| Compound | Space group | Case | Theory | Nuclear quadrupole coupling constant (NQCC) of gallium-69 [MHz] | N↑ − N↓ in the atom's Voronoi cell [electrons] |
|---|---|---|---|---|---|
| wurtzite GaN | P63mc | Mn on Ga's site, charge +2, spin 1, about C3v symmetry, nucleus: Ga with 4 N at 1.94 to 1.96 Å, 5.53 Å from the atom with the most spin, mean of 3 alike | r2SCAN on HSE06 geometries | 5.65 | 0.001 |